crystal & space group & case & functional & remark & result \\
\hline
In$_{2}$Ga$_{4}$AsSb$_{5}$ & Pm & tin atom occupying an indium lattice site (next to 4 Sb), 1 of 4 replaced & DFT-LDA & - & density of states within about 0.4 eV of the Fermi level 0.133 states/eV per atom \\
TaNbP$_{2}$ (tantalum niobium phosphide) & Imm2 & (100) surface plane, thickness t = 8.3 Å & GGA-PBE & - & mean distance to the nearest neighbour 2.478 Å; distance between the film's outermost nuclei 6.695 Å; shortest distance between two atoms 2.385 Å \\
GeC & Imm2 & - & GGA-PBEsol & - & density of states within about 0.4 eV of the Fermi level 0.294 states/eV per atom \\
CdMgZn2S3Se & Cm & - & WC & - & mean electron effective mass 0.16 m_e \\
MgGeSi$_{2}$O$_{6}$ & R3 & - & rev-vdW-DF2 & - & lattice constant a 4.732 Å; lattice constant c 18.05 Å; density 3.545 g/cm³; mean distance to the nearest neighbour 1.819 Å; mean spacing of the layers 6.016 Å \\
1T-SnSSe & - & sheet, N = 4 layers & MACE-MPA-0+D3(BJ) (machine-learned potential) & - & cleavage energy 0.39 J/m2 \\
WMo$_{2}$TaN$_{4}$ (tungsten molybdenum tantalum nitride) & P$\bar{6}$m2 & tin atom occupying a molybdenum lattice site, 1 of 8 replaced & PET-OMat-S (machine-learned potential) & - & substitution energy 3.83 eV \\
ordered AlTe0.25Se0.25S0.5 & P3m1, #156 & neutral V_Al (site 1 of 4), simulation box of 32 atoms & HSE06 hybrid DFT & doubtful & net spin moment of the cell 1 μB \\
MgZn5O6 & P3m1 & - & GGA-PBE & - & computed widest gap near the Fermi level 1.067 eV; computed gap between filled and empty levels 1.067 eV \\
Rb$_{2}$S$_{3}$ (rubidium sulfide) & Cmc2$_{1}$ & (100) surface plane, thickness t = 3.8 Å & HSE06@PBE & - & electron affinity 2.64 eV \\
intermetallic WMo$_{2}$Ni$_{2}$(100) surface & C2/m & thickness t = 11.9 Å & PET-OMat-S (machine-learned potential) & - & surface energy 2.74 J/m2 \\
intermetallic TaW & - & (100) film, approximately 8 Å thick, with Mo on the outermost Ta sites & GGA-PBE & - & density of states within about 0.2 eV of the Fermi level 1.208 states/eV per atom \\